One impact of a neutral 15 eV Ar atom on reorganized amorphous Si3N4 network with fluorine and NH present (normal incidence, aimed at a point 0.1 Å from the middle of the widest gap between the top atoms, trajectory passing 0.24 Å from H 1.7 Å below the top and 0.37 Å from N 2.5 Å below the top, slab at 0 K, depth measured down from the host's highest atom, negative above it) was studied in r2SCAN molecular dynamics (remark: the total energy wasn't well conserved; one trajectory, not a mean; a learned potential made the glass), where its PE gain (t = 278.4 fs) equals 3.87 eV.

Within r2SCAN molecular dynamics, one impact of a neutral 5 eV Cl atom on Si(100)-(2×1) surface with all dimers doubly occupied by Cl (one per dimer atom) (normal-incidence trajectory, lateral offset 1.91 Å from Si (1.2 Å below top) and 0.14 Å from Si (2.5 Å below top), T = 0 K, depths from the top host atom (positive into the slab)) (remark: one trajectory, not a mean) is found to have a PE gain (t = 1.3 fs) of -0.28 eV, a PE gain (t = 13 fs) of -0.26 eV, a PE gain (t = 24.9 fs) of -0.01 eV, a PE gain (t = 37.2 fs) of 0.38 eV, a PE gain (t = 50 fs) of 0.46 eV and a PE gain (t = 62.9 fs) of 0.07 eV.

Within r2SCAN molecular dynamics, one impact of a neutral 25 eV Ar atom on hydroxylated monoclinic HfO2(-111), with 2.3 terminal OH and 2.3 bridging OH per nm², after adding 3.1 HF per nm² (target at 0 K, bombarded at normal incidence, line of incidence 0.31 Å from Hf (2.1 Å below the surface) and 1.68 Å from O (1.6 Å below), depth zero at the highest host atom, negative on the vacuum side) (remark: one trajectory, not a mean) is found to have a PE gain (t = 1.2 fs) of -0.03 eV, a PE gain (t = 7.1 fs) of -0.07 eV, a PE gain (t = 13 fs) of -0.06 eV, a PE gain (t = 18.9 fs) of 0.70 eV, a PE gain (t = 26.1 fs) of 11.41 eV and a PE gain (t = 30.1 fs) of 20.81 eV.

Within r2SCAN molecular dynamics, the recoil ejection of SiF2 from the surface of non-crystalline SiO2 with OH, rearranged, then with added HF at an areal density of 2.8 nm⁻² (one run with SiF2 recoiling as a unit at an initial 20.83 eV along the outward normal, bound to the surface by 2 Si–O bonds, its Si starting 3.09 Å below the uppermost atom, 1.45 nm² supercell at 0 K) (remark: a learned potential made the glass) is found to have a PE gain (t = 105.17 fs) of 14.37 eV.